DFT results

thermal ALD of Ir on Ir(111) from Ir(MeCp)(cod), then chd, doses: 10 Pa for 2 s then 100 Pa for 10 s, with 5 s purges, chd: 1,3-cyclohexadiene, cod: 1,5-cyclooctadiene
functional: a mean-field microkinetic model on rev-vdW-DF2 (worse than guessing on published processes)
remark: this model missed its lab check; the model has no sink for the precursor's carbon, so any that stays limits growth; no growth of Ir, with solid C favoured; that may be false, as this functional puts deposition too far uphill
net number of Ir atoms deposited per unit area per cycle at 300 °C: 0.00 atoms/nm²
net number of Ir atoms deposited per unit area per cycle at 400 °C: 0.00 atoms/nm²

thermal ALD of IrSi on Si-terminated IrSi(011) (axes b < a < c) from Ir(CH2CHCH2)3, then SiH3Cl, doses: 10 Pa for 2 s then 100 Pa for 10 s, with 5 s purges
functional: a mean-field microkinetic model on rev-vdW-DF2 (worse than guessing on published processes)
remark: this model missed its lab check; growth from the precursor alone may be false; the model has no sink for the precursor's carbon, so any that stays limits growth; some by-products' volatility is assumed; no growth of IrSi, with solid SiC favoured; that may be false, as this functional puts deposition too far uphill
net number of Ir atoms deposited per unit area per cycle at 100 °C: 0.00 atoms/nm²
net number of Si atoms deposited per unit area per cycle at 100 °C: 0.00 atoms/nm²